DFT results

At the r²SCAN molecular dynamics level, one impact of a neutral 25 eV Xe atom on bare Si(100)-p(2×2) surface with asymmetric dimers (perpendicular incidence, nominal impact point 0.1 Å from the topmost Si, incidence axis 0.10 Å from Si in the top layer and 1.82 Å from Si 1.4 Å below that layer, T_s = 0 K, evaluated at the projectile's force maximum) (remark: the slab is thin for this impact; one trajectory, not a mean) shows a projectile depth below the topmost host atom (negative if above) of -1.48 Å.